Simulation summary

| crystal | case | theory | remark | result |
|---|---|---|---|---|
| Al₂O₃(0001) (α phase, clean surface) | F atom (bonded to Mo; F-Mo 1.83 Å; one of 3 alike) of intact adsorbed MoF6, coverage 0.73 × 10¹⁴ cm⁻² | r2SCAN on r2SCAN+rVV10 geometries | partly dissociated, with a bond stretched by over 18%; at best metastable, as a reacted form is lower; a bond of the surface opens | Bader charge on F in the ground state -0.53 e; CLS_max − CLS_min for F 1s over like atoms (initial state) 0.58 eV |
| hydroxylated monoclinic HfO2(-111), with 2.3 terminal OH and 2.3 bridging OH per nm² | F atom (bonded to S; one of 5 alike) of intact adsorbed SF6, coverage 0.76 per nm² | r2SCAN on r2SCAN+rVV10 geometries | less sure, as electrons probably drifted into a level that the hole pulls down | Q_Bader of F (final state, incl. core-hole charge) 0.05 e; Bader electrons gained by the adsorbate upon core-hole creation (overestimates the charge transfer) 0.24 |
| amorphous SiO2 with 4.1 Si-CH3 per nm² | F atom (bonded to C of the surface) of reacted XeF2 (split into Xe (with no bond to the surface), CH3F (with CH3 from the slab, with no bond to the surface) and F (on Si)), coverage 0.69 per nm² | r2SCAN on r2SCAN+rVV10 geometries | one small patch, and a learned potential made the glass; other products may be lower | Bader charge on F in the ground state -0.68 e; Q_Bader of F (final state, incl. core-hole charge) 0.07 e; Bader electrons gained by the adsorbate upon core-hole creation (overestimates the charge transfer) 0.25 |
| Si(100)-(2×1):F with F–Si–Si–F dimers | surface F atom (bonded to Si, and to Zr of the adsorbate; level with the adsorbate-free surface's top heavy atom; one of 2 alike) beside reacted ZrCl4 (split into Cl3FZr (with F from the slab, on F) and Cl (on Si)), coverage 0.85 × 10¹⁴ cm⁻² | r2SCAN on r2SCAN+rVV10 geometries | other products may be lower | Bader charge on F in the ground state -0.87 e; Q_Bader of F (final state, incl. core-hole charge) -0.09 e |